Computed values

a V adatom on Rh(110) was studied in transition-state theory on RPBE with PBEsol's prefactor (remark: the same calculation in r2SCAN+rVV10 missed its lab check on barriers; the adatom is metastable, as it's lower once it enters or rearranges the surface; functionals disagree on its spin), where its adatom hop rate per path along the easy diffusion direction at 25 °C equals 1.5e+10 s⁻¹ and its adatom hop rate per path along the easy diffusion direction at 100 °C equals 3.8e+10 s⁻¹.
an Y adatom on Mo(110) was studied in transition-state theory on RPBE with r²SCAN+rVV10's prefactor (remark: the same calculation in r2SCAN+rVV10 missed its lab check on barriers), where its adatom hop rate per path along the easy diffusion direction at 25 °C equals 1e+09 s⁻¹, its adatom hop rate per path along the easy diffusion direction at 100 °C equals 4.4e+09 s⁻¹, its adatom hop rate per path along the easy diffusion direction at 250 °C equals 2.3e+10 s⁻¹ and its adatom hop rate per path along the easy diffusion direction at 400 °C equals 5.8e+10 s⁻¹.
a single Cr adatom on monolayer WS2 was studied in transition-state theory on r²SCAN+rVV10 (remark: this method missed its lab check on barriers), where its adatom hop rate per path along the easy diffusion direction at 25 °C equals 3.1e+09 s⁻¹, its adatom hop rate per path along the easy diffusion direction at 100 °C equals 1.3e+10 s⁻¹, its adatom hop rate per path along the easy diffusion direction at 250 °C equals 6.8e+10 s⁻¹ and its adatom hop rate per path along the easy diffusion direction at 400 °C equals 1.7e+11 s⁻¹.
Within transition-state theory on PBEsol with r²SCAN+rVV10's prefactor, isolated Ag(ads) on biaxially strained Cu(110) (ε = −1.5%, compressive) (remark: not checked against measurements) is found to have an adatom hop rate per path along the easy diffusion direction at 25 °C of 1.3e+07 s⁻¹, an adatom hop rate per path along the easy diffusion direction at 100 °C of 1.4e+08 s⁻¹, an adatom hop rate per path along the easy diffusion direction at 250 °C of 2.1e+09 s⁻¹ and an adatom hop rate per path along the easy diffusion direction at 400 °C of 9.3e+09 s⁻¹.
an individual Au atom on an uncovered GaAs(110) substrate was studied in transition-state theory on rev-vdW-DF2 with r²SCAN+rVV10's prefactor (remark: the same calculation in r2SCAN+rVV10 missed its lab check on barriers; only a scale, as the barrier is under 3 kT), where its adatom hop rate per path along the easy diffusion direction at 25 °C equals 6.5e+10 s⁻¹, its adatom hop rate per path along the easy diffusion direction at 100 °C equals 1.2e+11 s⁻¹, its adatom hop rate per path along the easy diffusion direction at 250 °C equals 2.3e+11 s⁻¹ and its adatom hop rate per path along the easy diffusion direction at 400 °C equals 3.4e+11 s⁻¹.
Within transition-state theory on RPBE, an Os adatom on Zn(0001) (remark: the same calculation in r2SCAN+rVV10 missed its lab check on barriers; the adatom is partly embedded, or the surface buckles under it; the prefactor is assumed, and may be tenfold off) is found to have an adatom hop rate per path along the easy diffusion direction at 25 °C of 2.6e-08 s⁻¹, an adatom hop rate per path along the easy diffusion direction at 100 °C of 0.00040 s⁻¹, an adatom hop rate per path along the easy diffusion direction at 250 °C of 26 s⁻¹ and an adatom hop rate per path along the easy diffusion direction at 400 °C of 13000 s⁻¹.
Within transition-state theory on HSE06//r²SCAN+rVV10, a single Os adatom on monolayer 1T-HfS2 (remark: the same calculation in r2SCAN+rVV10 missed its lab check on barriers; assumes that the spin changes freely along the path; the prefactor is assumed, and may be tenfold off) is found to have an adatom hop rate per path along the easy diffusion direction at 25 °C of 0.0056 s⁻¹, an adatom hop rate per path along the easy diffusion direction at 100 °C of 7.4 s⁻¹, an adatom hop rate per path along the easy diffusion direction at 250 °C of 29000 s⁻¹ and an adatom hop rate per path along the easy diffusion direction at 400 °C of 3e+06 s⁻¹.
an Ir adatom on Pd(111) was studied in transition-state theory on r²SCAN+rVV10 with PBEsol's prefactor (remark: this method missed its lab check on barriers; the slab's magnetism may be an artefact; only a scale, as the barrier is under 3 kT), where its adatom hop rate per path along the easy diffusion direction at 250 °C equals 1.5e+11 s⁻¹ and its adatom hop rate per path along the easy diffusion direction at 400 °C equals 2.8e+11 s⁻¹.
Within transition-state theory on r²SCAN+rVV10, a S adatom on Ta(110) (remark: this method missed its lab check on barriers) is found to have an adatom hop rate per path along the easy diffusion direction at 25 °C of 2.8 s⁻¹, an adatom hop rate per path along the easy diffusion direction at 100 °C of 740 s⁻¹, an adatom hop rate per path along the easy diffusion direction at 250 °C of 440000 s⁻¹ and an adatom hop rate per path along the easy diffusion direction at 400 °C of 1.5e+07 s⁻¹.
Within transition-state theory on r²SCAN+rVV10 with PBEsol's prefactor, a Zr adatom on W(211) (remark: this method missed its lab check on barriers; the program warned about an electronic state; the slab's magnetism may be an artefact) is found to have an adatom hop rate per path along the easy diffusion direction at 25 °C of 780 s⁻¹, an adatom hop rate per path along the easy diffusion direction at 100 °C of 64000 s⁻¹, an adatom hop rate per path along the easy diffusion direction at 250 °C of 9.8e+06 s⁻¹ and an adatom hop rate per path along the easy diffusion direction at 400 °C of 1.6e+08 s⁻¹.
a F adatom on Re(0001) was studied in transition-state theory on RPBE with r²SCAN+rVV10's prefactor (remark: the same calculation in r2SCAN+rVV10 missed its lab check on barriers), where its adatom hop rate per path along the easy diffusion direction at 25 °C equals 3.8e+10 s⁻¹, its adatom hop rate per path along the easy diffusion direction at 100 °C equals 1.2e+11 s⁻¹ and its adatom hop rate per path along the easy diffusion direction at 250 °C equals 4.3e+11 s⁻¹.
Within transition-state theory on RPBE, isolated Pt(ads) on biaxially strained Ni(111) (ε = −1.5%, compressive) (remark: not checked against measurements; only a scale, as the barrier is under 3 kT) is found to have an adatom hop rate per path along the easy diffusion direction at 25 °C of 7.9e+10 s⁻¹, an adatom hop rate per path along the easy diffusion direction at 100 °C of 1.4e+11 s⁻¹, an adatom hop rate per path along the easy diffusion direction at 250 °C of 2.8e+11 s⁻¹ and an adatom hop rate per path along the easy diffusion direction at 400 °C of 4e+11 s⁻¹.
a single Sb adatom on bare AlN(10-10) was studied in transition-state theory on HSE06//r²SCAN+rVV10 with r²SCAN+rVV10's prefactor (remark: the same calculation in r2SCAN+rVV10 missed its lab check on barriers), where its adatom hop rate per path along the easy diffusion direction at 25 °C equals 1.2 s⁻¹, its adatom hop rate per path along the easy diffusion direction at 100 °C equals 340 s⁻¹, its adatom hop rate per path along the easy diffusion direction at 250 °C equals 230000 s⁻¹ and its adatom hop rate per path along the easy diffusion direction at 400 °C equals 8.3e+06 s⁻¹.
Within transition-state theory on PBEsol with r²SCAN+rVV10's prefactor, a single Ti adatom on Pt(100) (remark: the same calculation in r2SCAN+rVV10 missed its lab check on barriers; the adatom is metastable, as it's lower once it enters or rearranges the surface) is found to have an adatom hop rate per path along the easy diffusion direction at 25 °C of 2.4e-11 s⁻¹, an adatom hop rate per path along the easy diffusion direction at 100 °C of 1.1e-06 s⁻¹, an adatom hop rate per path along the easy diffusion direction at 250 °C of 0.23 s⁻¹ and an adatom hop rate per path along the easy diffusion direction at 400 °C of 200 s⁻¹.
Within transition-state theory on r²SCAN+rVV10, a single Pd adatom on Mg(0001) (remark: this method missed its lab check on barriers; only a scale, as the barrier is under 3 kT) is found to have an adatom hop rate per path along the easy diffusion direction at 100 °C of 1.5e+11 s⁻¹, an adatom hop rate per path along the easy diffusion direction at 250 °C of 3.1e+11 s⁻¹ and an adatom hop rate per path along the easy diffusion direction at 400 °C of 4.6e+11 s⁻¹.
Within transition-state theory on rev-vdW-DF2 with r²SCAN+rVV10's prefactor, an individual Sn atom on an uncovered MgO(100) substrate (remark: the same calculation in r2SCAN+rVV10 missed its lab check on barriers; assumes that the spin changes freely along the path) is found to have an adatom hop rate per path along the easy diffusion direction at 25 °C of 180 s⁻¹, an adatom hop rate per path along the easy diffusion direction at 100 °C of 17000 s⁻¹, an adatom hop rate per path along the easy diffusion direction at 250 °C of 2.9e+06 s⁻¹ and an adatom hop rate per path along the easy diffusion direction at 400 °C of 5.1e+07 s⁻¹.
the Co monomer on Al(111) with a quarter of the first-layer atoms replaced by Ga was studied in transition-state theory on r²SCAN+rVV10 (remark: not checked against measurements; the adatom is metastable, as it's lower once it enters or rearranges the surface; functionals disagree on its spin; the added element's arrangement is assumed; only a scale, as the barrier is under 3 kT), where its adatom hop rate per path along the easy diffusion direction at 400 °C equals 2.7e+11 s⁻¹.
Within transition-state theory on RPBE with r²SCAN+rVV10's prefactor, a single Ti adatom on Au(111) under 1.5% of biaxial tension (remark: not checked against measurements; only a scale, as the barrier is under 3 kT) is found to have an adatom hop rate per path along the easy diffusion direction at 25 °C of 2.2e+11 s⁻¹, an adatom hop rate per path along the easy diffusion direction at 100 °C of 3.8e+11 s⁻¹, an adatom hop rate per path along the easy diffusion direction at 250 °C of 7.2e+11 s⁻¹ and an adatom hop rate per path along the easy diffusion direction at 400 °C of 1e+12 s⁻¹.
Within transition-state theory on rev-vdW-DF2 with r²SCAN+rVV10's prefactor, the Pt adatom on single-layer 1T-PtSe2 (remark: the same calculation in r2SCAN+rVV10 missed its lab check on barriers; only a scale, as the barrier is under 3 kT) is found to have an adatom hop rate per path along the easy diffusion direction at 100 °C of 8.9e+10 s⁻¹, an adatom hop rate per path along the easy diffusion direction at 250 °C of 1.9e+11 s⁻¹ and an adatom hop rate per path along the easy diffusion direction at 400 °C of 2.9e+11 s⁻¹.
a single In adatom on 4H-SiC(0001), with one H on each top Si atom was studied in transition-state theory on r²SCAN+rVV10 (remark: this method missed its lab check on barriers; may depend on the cell and k-mesh; only a scale, as the barrier is under 3 kT), where its adatom hop rate per path along the easy diffusion direction at 25 °C equals 2.7e+11 s⁻¹, its adatom hop rate per path along the easy diffusion direction at 100 °C equals 3.3e+11 s⁻¹, its adatom hop rate per path along the easy diffusion direction at 250 °C equals 4.1e+11 s⁻¹ and its adatom hop rate per path along the easy diffusion direction at 400 °C equals 4.7e+11 s⁻¹.
Within transition-state theory on PBEsol with r²SCAN+rVV10's prefactor, isolated Au(ads) on biaxially strained Ag(111) (ε = −1.5%, compressive) (remark: not checked against measurements) is found to have an adatom hop rate per path along the easy diffusion direction at 25 °C of 5.3e+10 s⁻¹.
a H adatom on V(110) was studied in transition-state theory on r²SCAN+rVV10 with PBEsol's prefactor (remark: this method missed its lab check on barriers; the slab's magnetism may be an artefact), where its adatom hop rate per path along the easy diffusion direction at 25 °C equals 1.3e+09 s⁻¹, its adatom hop rate per path along the easy diffusion direction at 100 °C equals 8.5e+09 s⁻¹, its adatom hop rate per path along the easy diffusion direction at 250 °C equals 7.6e+10 s⁻¹ and its adatom hop rate per path along the easy diffusion direction at 400 °C equals 2.6e+11 s⁻¹.
the W monomer on Ru(0001) with a quarter of the first-layer atoms replaced by Au was studied in transition-state theory on r²SCAN+rVV10 (remark: not checked against measurements; the slab's magnetism may be an artefact; the added element's arrangement is assumed), where its adatom hop rate per path along the easy diffusion direction at 25 °C equals 4.4e-25 s⁻¹, its adatom hop rate per path along the easy diffusion direction at 100 °C equals 1.1e-17 s⁻¹, its adatom hop rate per path along the easy diffusion direction at 250 °C equals 2.8e-09 s⁻¹ and its adatom hop rate per path along the easy diffusion direction at 400 °C equals 0.00013 s⁻¹.
Within transition-state theory on rev-vdW-DF2 with r²SCAN+rVV10's prefactor, an individual Ti atom on an uncovered NiAl(110) substrate (remark: the same calculation in r2SCAN+rVV10 missed its lab check on barriers) is found to have an adatom hop rate per path along the easy diffusion direction at 25 °C of 130000 s⁻¹, an adatom hop rate per path along the easy diffusion direction at 100 °C of 5e+06 s⁻¹, an adatom hop rate per path along the easy diffusion direction at 250 °C of 3.1e+08 s⁻¹ and an adatom hop rate per path along the easy diffusion direction at 400 °C of 3e+09 s⁻¹.
Within transition-state theory on r²SCAN+rVV10 with rev-vdW-DF2's prefactor, a single Pd adatom on θ-TaN(0001), with a full layer of NH in the places of the next N (remark: this method missed its lab check on barriers; the program warned about an electronic state; the slab's magnetism may be an artefact; an idealized termination) is found to have an adatom hop rate per path along the easy diffusion direction at 25 °C of 2.3e+09 s⁻¹, an adatom hop rate per path along the easy diffusion direction at 100 °C of 8.3e+09 s⁻¹ and an adatom hop rate per path along the easy diffusion direction at 250 °C of 3.5e+10 s⁻¹.
Within transition-state theory on rev-vdW-DF2, a single W adatom on monolayer h-BN under 1.5% of biaxial tension (remark: the same calculation in r2SCAN+rVV10 missed its lab check on barriers; the saddle is unconfirmed; assumes that the spin changes freely along the path; functionals disagree on its spin; the prefactor is assumed, and may be tenfold off; only a scale, as the barrier is under 3 kT) is found to have an adatom hop rate per path along the easy diffusion direction at 25 °C of 4.6e+11 s⁻¹, an adatom hop rate per path along the easy diffusion direction at 100 °C of 9.7e+11 s⁻¹, an adatom hop rate per path along the easy diffusion direction at 250 °C of 2.5e+12 s⁻¹ and an adatom hop rate per path along the easy diffusion direction at 400 °C of 4.4e+12 s⁻¹.
a single Co adatom on one layer of pseudomorphic Ru on Ir(111) was studied in transition-state theory on PBEsol with r²SCAN+rVV10's prefactor (remark: not checked against measurements; the added element's arrangement is assumed), where its adatom hop rate per path along the easy diffusion direction at 25 °C equals 5.9e+06 s⁻¹, its adatom hop rate per path along the easy diffusion direction at 100 °C equals 8.4e+07 s⁻¹, its adatom hop rate per path along the easy diffusion direction at 250 °C equals 1.7e+09 s⁻¹ and its adatom hop rate per path along the easy diffusion direction at 400 °C equals 9.3e+09 s⁻¹.
Within transition-state theory on r²SCAN+rVV10, a single Os adatom on bare α-Al2O3(0001) (remark: this method missed its lab check on barriers; the search for paths was incomplete) is found to have an adatom hop rate per path along the easy diffusion direction at 25 °C of 110000 s⁻¹, an adatom hop rate per path along the easy diffusion direction at 100 °C of 3.3e+06 s⁻¹, an adatom hop rate per path along the easy diffusion direction at 250 °C of 1.7e+08 s⁻¹ and an adatom hop rate per path along the easy diffusion direction at 400 °C of 1.5e+09 s⁻¹.
a single H adatom on bare CoSi2(111), ending in a Si-Co-Si trilayer was studied in transition-state theory on RPBE with r²SCAN+rVV10's prefactor (remark: the same calculation in r2SCAN+rVV10 missed its lab check on barriers), where its adatom hop rate per path along the easy diffusion direction at 25 °C equals 18000 s⁻¹, its adatom hop rate per path along the easy diffusion direction at 100 °C equals 1.2e+06 s⁻¹, its adatom hop rate per path along the easy diffusion direction at 250 °C equals 1.4e+08 s⁻¹ and its adatom hop rate per path along the easy diffusion direction at 400 °C equals 1.9e+09 s⁻¹.
a single N adatom on bare TaC(100) was studied in transition-state theory on RPBE with r²SCAN+rVV10's prefactor (remark: the same calculation in r2SCAN+rVV10 missed its lab check on barriers), where its adatom hop rate per path along the easy diffusion direction at 25 °C equals 3.4e-11 s⁻¹, its adatom hop rate per path along the easy diffusion direction at 100 °C equals 1.9e-06 s⁻¹, its adatom hop rate per path along the easy diffusion direction at 250 °C equals 0.49 s⁻¹ and its adatom hop rate per path along the easy diffusion direction at 400 °C equals 510 s⁻¹.
an individual Mg atom on an uncovered TiN(100) substrate was studied in transition-state theory on rev-vdW-DF2 with r²SCAN+rVV10's prefactor (remark: the same calculation in r2SCAN+rVV10 missed its lab check on barriers; the search for paths was incomplete; the program warned about an electronic state), where its adatom hop rate per path along the easy diffusion direction at 25 °C equals 3.7e+09 s⁻¹, its adatom hop rate per path along the easy diffusion direction at 100 °C equals 1.7e+10 s⁻¹, its adatom hop rate per path along the easy diffusion direction at 250 °C equals 1e+11 s⁻¹ and its adatom hop rate per path along the easy diffusion direction at 400 °C equals 2.7e+11 s⁻¹.
a graphene-supported single Na adatom was studied in transition-state theory on PBEsol with r²SCAN+rVV10's prefactor (remark: the same calculation in r2SCAN+rVV10 missed its lab check on barriers; only a scale, as the barrier is under 3 kT), where its adatom hop rate per path along the easy diffusion direction at 250 °C equals 8.2e+11 s⁻¹ and its adatom hop rate per path along the easy diffusion direction at 400 °C equals 1.4e+12 s⁻¹.